SnMgP14 (space group Pnma); r²SCAN; tin 5s occupation number per atom: 1.8; centre of gravity of the occupied Sn 5s states with respect to the top of the valence band: -5.33 eV; tin 5p occupation number per atom: 2.0; centre of gravity of the occupied Sn 5p states with respect to the top of the valence band: -2.71 eV; phosphorus 3p occupation number per atom: 3.4; centre of gravity of the occupied P 3p states with respect to the top of the valence band: -3.77 eV
BBr3 (space group P63/m); r2SCAN+rVV10; E_f: -0.56 eV per atom
TaNiPd2 (space group Pmmn); r²SCAN; minimum Ta–Ni interatomic distance: 2.64 Å; minimum Ta–Pd interatomic distance: 2.66 Å
Rb3Sc3HfS8 (space group R-3m); r2SCAN+rVV10; mean atoms-in-molecules (AIM) charge on Rb: 0.81 e; mean atoms-in-molecules (AIM) charge on Sc: 1.89 e; mean atoms-in-molecules (AIM) charge on Hf: 2.27 e; mean atoms-in-molecules (AIM) charge on S: -1.30 e
C5H7N5O6 (space group P-1); r2SCAN+rVV10 shifted to the HSE06 gap; refractive index at 589 nm in a direction 54° from the a axis: 1.45; n(589 nm) at 24° from the b axis: 1.94; principal index of refraction at λ = 589 nm with vibration direction 31° from c: 1.98
Mg14AgAl (space group P4/mmm); r²SCAN; shear modulus: 15.8 GPa; modulus of elasticity in tension: 42.3 GPa; Poisson's ratio: 0.34; D_calc: 2.30 g/cm³; bulk modulus −V(∂P/∂V): 43.7 GPa; universal elastic anisotropy (AU): 8.7
C11H16ClNO2 (space group P-1); r2SCAN+rVV10; hole effective mass mh* at 3° from [010]: 2.4 m₀; valence-band hole effective mass at an angle of 12° to the reciprocal axis c*: 17 m₀; valence-band hole effective mass at an angle of 8° to the reciprocal axis a*: 28 m₀
NbCoLaBaO6 (space group P1); r2SCAN+U; E_f: -3.01 eV per atom